Calculated properties

With r²SCAN+rVV10, we obtain for La2GeAs [Cmcm] a cell volume per atom of 28.4 Å³/atom.

With r²SCAN, we obtain for YTaO₂(TeO₃)₂ [Cmce, No. 64] a V_zz(Y) of 2.71 ×10²¹ V/m², an yttrium electric field gradient (EFG) asymmetry parameter of 0.41, a V_zz(Ta) of 27.5 ×10²¹ V/m², a tantalum electric field gradient (EFG) asymmetry parameter of 0.13, an absolute value of eQV_zz/h at the tantalum nucleus of 2110 MHz and a highest-frequency Ta NQR line of 451 MHz.

With r²SCAN shifted to the HSE06 gap with spin–orbit coupling, we obtain for ScPoBr [Pmmn, No. 59] a static index of refraction (electronic only) of 2.99, a high-frequency relative permittivity of 8.96, a real refractive index (589 nm) of 3.45, a long-wavelength Δn of 0.806, a birefringence (λ = 589 nm) of 1.376 and a direct optical absorption onset E_onset at 1 μm⁻¹ of 1.03 eV.

With r²SCAN, we obtain for AuAl [Pnma] a mean net atomic charge of Au from Bader analysis of -1.88 e and a mean net atomic charge of Al from Bader analysis of 1.88 e.